{"formula": "tantalum(III) nitride (TaN)", "sg": "P6̄m2, #187", "case": "vacancy-assisted Cd migration, substitutional on the N site, paired with V_N", "xc": "optB86b-vdW on r²SCAN geometries", "remark": "not checked against measurements; a structure wasn't relaxed in its final electronic state; activation energies built on it missed their lab check", "migration barrier (within the (001) plane) [eV]": 3.51, "upper bound on the migration barrier (in all three dimensions) [eV]": 4.39, "top of the highest hop in which the guest moves (above the lowest guest-vacancy pair) [eV]": 1.51}